DFT results

Ni3Au2Sn2 [R-3m] / r²SCAN / hyperbolic bandwidth 0.00 eV / average interband contribution to Im(ε) in the 800–2500 nm range 31
Y6Si2Te3Se [C2/m, #12] / r2SCAN+rVV10 / hyperbolic bandwidth 0.05 eV / average interband contribution to Im(ε) in the 800–2500 nm range 5.0
Sr2La4Bi3N2 [I4/mmm, #139] / r2SCAN+rVV10 / hyperbolic bandwidth 0.31 eV / average interband contribution to Im(ε) in the 800–2500 nm range 3.1
Ag3ZnAl4 [Immm, #71] / r²SCAN / hyperbolic bandwidth 0.00 eV / average interband contribution to Im(ε) in the 800–2500 nm range 43
LaPtAl [Pbcm] / r²SCAN / hyperbolic bandwidth 0.00 eV / average interband contribution to Im(ε) in the 800–2500 nm range 38
Ca2Au3Ge [Pmm2, #25] / r²SCAN / hyperbolic bandwidth 0.00 eV / average interband contribution to Im(ε) in the 800–2500 nm range 21
Sr2Pt2Cd [Immm, #71] / r²SCAN / hyperbolic bandwidth 0.00 eV / average interband contribution to Im(ε) in the 800–2500 nm range 19
Mg3PtZn [Pmmn] / r²SCAN / hyperbolic bandwidth 0.00 eV / average interband contribution to Im(ε) in the 800–2500 nm range 34
Nb4AuC2Se [P-6m2, #187] / r²SCAN / hyperbolic bandwidth 0.00 eV / average interband contribution to Im(ε) in the 800–2500 nm range 52
Ca2Pt4Ga3Si [P-4m2, #115] / r²SCAN / hyperbolic bandwidth 0.00 eV / average interband contribution to Im(ε) in the 800–2500 nm range 49
Sr4PtAg3 [Pmm2, #25] / r²SCAN / hyperbolic bandwidth 0.00 eV / average interband contribution to Im(ε) in the 800–2500 nm range 19
Mg5RhPt6 [Immm] / r²SCAN / hyperbolic bandwidth 0.00 eV / average interband contribution to Im(ε) in the 800–2500 nm range 56
Ca3Mg2Au3 [P63/mcm, #193] / r²SCAN / hyperbolic bandwidth 0.00 eV / average interband contribution to Im(ε) in the 800–2500 nm range 35
Ti7Co3 [P63mc, #186] / r²SCAN / hyperbolic bandwidth 0.00 eV / average interband contribution to Im(ε) in the 800–2500 nm range 55
Zr4CoAl [I422, #97] / r²SCAN / hyperbolic bandwidth 0.00 eV / average interband contribution to Im(ε) in the 800–2500 nm range 58
Y3AgAu2Zn2In [Amm2, #38] / r²SCAN / hyperbolic bandwidth 0.00 eV / average interband contribution to Im(ε) in the 800–2500 nm range 29
ScZrSeS [R3m, #160] / r²SCAN / hyperbolic bandwidth 0.00 eV / average interband contribution to Im(ε) in the 800–2500 nm range 27
Ba3Pt2Zn9 [Immm, #71] / r²SCAN / hyperbolic bandwidth 0.00 eV / average interband contribution to Im(ε) in the 800–2500 nm range 31
MgNi2Si [Pnma, #62] / r²SCAN / hyperbolic bandwidth 0.00 eV / average interband contribution to Im(ε) in the 800–2500 nm range 41
Ca2Ni2In [Immm] / r²SCAN / hyperbolic bandwidth 0.00 eV / average interband contribution to Im(ε) in the 800–2500 nm range 23
Ca3In2Ga9 [Immm, #71] / r²SCAN / hyperbolic bandwidth 0.00 eV / average interband contribution to Im(ε) in the 800–2500 nm range 39
BaIr [P63/mmc, #194] / r²SCAN / hyperbolic bandwidth 1.49 eV / average interband contribution to Im(ε) in the 800–2500 nm range 7.7
BaPdPtAl5 [Imm2] / r²SCAN / hyperbolic bandwidth 0.00 eV / average interband contribution to Im(ε) in the 800–2500 nm range 32
Mg3RhPd2Ga3 [P-62m, #189] / r²SCAN / hyperbolic bandwidth 0.00 eV / average interband contribution to Im(ε) in the 800–2500 nm range 37